First-principles data

formula & space group & functional & ΔEf [eV atom⁻¹] \\
\hline
rhombohedral Co₂IO₆ & R3, No. 146 & r2SCAN meta-GGA & -0.76 \\